Computed values

LDA run on ScTiPbN [No. 186] finished: density of electronic states g(E) within roughly 0.4 eV on either side of the Fermi level = 0.564 states/eV per atom
r2SCAN run on ZrCo6P4 [No. 187], (10-10) biaxial strain, ε∥ = +2.4%, ε⊥ = 0 finished: density of electronic states g(E) within roughly 0.4 eV on either side of the Fermi level = 0.693 states/eV per atom, total energy per atom referenced to zero strain = 20.67 meV/atom, ⟨σ∥⟩ (tension positive) = 11.69 GPa
TPSS run on Sc5Pb3 [No. 193] finished: density of electronic states g(E) within roughly 0.4 eV on either side of the Fermi level = 0.773 states/eV per atom
r2SCAN run on V3WTi2C6 [No. 12] finished: density of electronic states g(E) within roughly 0.4 eV on either side of the Fermi level = 0.410 states/eV per atom
PBEsol+SOC run on MnNi2Mg3 [No. 123] (remark: not the ground state) finished: density of electronic states g(E) within roughly 0.4 eV on either side of the Fermi level = 0.652 states/eV per atom, highest spin moment of any atom = 3.581 Bohr magnetons, maximum absolute local orbital moment = 0.018 Bohr magnetons
GFN1-xTB (tight binding) run on TaW3SSe7 [No. 156], uniaxially strained by -1.5% along [11-20] finished: density of electronic states g(E) within roughly 0.4 eV on either side of the Fermi level = 0.324 states/eV per atom, total energy per atom referenced to zero strain = 1.781 meV/atom, uniaxial normal stress (compression negative) = -2.161 GPa
HSE06 run on TiAu4 [No. 62], (001) biaxial strain, ε = +1.5% finished: density of electronic states g(E) within roughly 0.4 eV on either side of the Fermi level = 0.314 states/eV per atom, ⟨σ∥⟩ (tension positive) = 3.760 GPa
SG4 run on Mo3Al2C [P4132], -0.8% uniaxial strain along [111] finished: density of electronic states g(E) within roughly 0.4 eV on either side of the Fermi level = 0.666 states/eV per atom
BEEF-vdW run on Cu2HgSnS4 [No. 39] finished: density of electronic states g(E) within roughly 0.4 eV on either side of the Fermi level = 0.228 states/eV per atom
r2SCAN run on La6Sn3O2 [No. 139], (001) biaxial strain, ε = +1.6% finished: density of electronic states g(E) within roughly 0.4 eV on either side of the Fermi level = 0.505 states/eV per atom, total energy per atom referenced to zero strain = 5.359 meV/atom, ⟨σ∥⟩ (tension positive) = 1.822 GPa
WC run on BaCrS2 [No. 129], FM configuration finished: density of electronic states g(E) within roughly 0.4 eV on either side of the Fermi level = 0.216 states/eV per atom, spin polarization around the Fermi energy = 69.22 %, highest spin moment of any atom = 3.661 Bohr magnetons
r2SCAN run on AmP [No. 166] (remark: not the ground state) finished: density of electronic states g(E) within roughly 0.4 eV on either side of the Fermi level = 1.635 states/eV per atom, highest spin moment of any atom = 6.043 Bohr magnetons
rVV10 run on W3VS6Se2 [No. 156] finished: density of electronic states g(E) within roughly 0.4 eV on either side of the Fermi level = 0.145 states/eV per atom, spin polarization around the Fermi energy = -27.61 %, highest spin moment of any atom = 0.805 Bohr magnetons
PBEsol run on Sr3NbFe2S9 [P-3m1] finished: density of electronic states g(E) within roughly 0.4 eV on either side of the Fermi level = 0.558 states/eV per atom, spin polarization around the Fermi energy = -32.26 %, highest spin moment of any atom = 2.519 Bohr magnetons
r2SCAN run on Cu3Ag2Zn [No. 65], in the Au3Ag2Zn lattice finished: density of electronic states g(E) within roughly 0.4 eV on either side of the Fermi level = 0.312 states/eV per atom
PBEsol run on Sb3Te3O [No. 176] (remark: doubtful) finished: density of electronic states g(E) within roughly 0.4 eV on either side of the Fermi level = 0.353 states/eV per atom
LDA run on MnGeSe4 [P2/m], spins ferromagnetic finished: density of electronic states g(E) within roughly 0.4 eV on either side of the Fermi level = 0.491 states/eV per atom, spin polarization around the Fermi energy = -11.52 %, highest spin moment of any atom = 2.560 Bohr magnetons
PBEsol run on Zr4HfCrN6 [C2/m] finished: density of electronic states g(E) within roughly 0.4 eV on either side of the Fermi level = 0.342 states/eV per atom, spin polarization around the Fermi energy = -6.17 %, highest spin moment of any atom = 1.137 Bohr magnetons
r2SCAN run on Mo4CoNi3Si4 [No. 6] finished: density of electronic states g(E) within roughly 0.4 eV on either side of the Fermi level = 0.719 states/eV per atom
PBEsol run on Ag2GaSbSe4 [Cmme] finished: density of electronic states g(E) within roughly 0.4 eV on either side of the Fermi level = 0.295 states/eV per atom
r2SCAN run on Ti2TaMoC3 [P-1], -0.5% biaxial strain in the (010) plane finished: density of electronic states g(E) within roughly 0.4 eV on either side of the Fermi level = 0.414 states/eV per atom, total energy per atom referenced to zero strain = 0.810 meV/atom, ⟨σ∥⟩ (tension positive) = -2.277 GPa
HSE12 run on HfSnTe4 [P-3m1], at 4 GPa finished: density of electronic states g(E) within roughly 0.4 eV on either side of the Fermi level = 0.177 states/eV per atom
HSE06 run on BaCoNi3O8 [No. 166], in the CaCoNi3O8 lattice finished: density of electronic states g(E) within roughly 0.4 eV on either side of the Fermi level = 0.199 states/eV per atom, spin polarization around the Fermi energy = 100 %, highest spin moment of any atom = 0.458 Bohr magnetons
r2SCAN-L run on CaPd5AlGa [No. 63] finished: density of electronic states g(E) within roughly 0.4 eV on either side of the Fermi level = 0.339 states/eV per atom
r2SCAN run on Sc3Ti5C8 [No. 166], in the Sc3Ti5N8 lattice finished: density of electronic states g(E) within roughly 0.4 eV on either side of the Fermi level = 0.327 states/eV per atom
r2SCAN run on brownmillerite Sr2Fe2O5 [No. 57], +1.6% [010] uniaxial strain, lateral dimensions fixed finished: density of electronic states g(E) within roughly 0.4 eV on either side of the Fermi level = 0.170 states/eV per atom, spin polarization around the Fermi energy = -67.31 %, highest spin moment of any atom = 3.817 Bohr magnetons, total energy per atom referenced to zero strain = 1.745 meV/atom, uniaxial normal stress (compression negative) = 2.247 GPa; vs experimental value: unstrained Sr2Fe2O5 (Pnma): ordered moment = 4.5 μB (for Fe, 77 K)
r2SCAN+SOC run on BaSrZrTaO6 [No. 129] finished: density of electronic states g(E) within roughly 0.4 eV on either side of the Fermi level = 0.198 states/eV per atom
GFN1-xTB (tight binding) run on TaW3Se8 [P-6m2], -0.8% biaxial strain in the (0001) plane finished: density of electronic states g(E) within roughly 0.4 eV on either side of the Fermi level = 0.348 states/eV per atom, total energy per atom referenced to zero strain = 1.572 meV/atom, ⟨σ∥⟩ (tension positive) = -1.514 GPa
HSE06 run on MgZrCoRh [No. 111], in the MgZrRuRh lattice finished: density of electronic states g(E) within roughly 0.4 eV on either side of the Fermi level = 0.280 states/eV per atom
r2SCAN run on Mo2Ga3Si [No. 43] finished: density of electronic states g(E) within roughly 0.4 eV on either side of the Fermi level = 0.355 states/eV per atom
r2SCAN+D3(BJ)-ATM run on C10H6Cl2AuI4N2 [P-1] finished: density of electronic states g(E) within roughly 0.4 eV on either side of the Fermi level = 0.112 states/eV per atom
r2SCAN run on MgFe2Pd9 [P4/mmm] finished: density of electronic states g(E) within roughly 0.4 eV on either side of the Fermi level = 0.700 states/eV per atom, spin polarization around the Fermi energy = -27.56 %, highest spin moment of any atom = 3.556 Bohr magnetons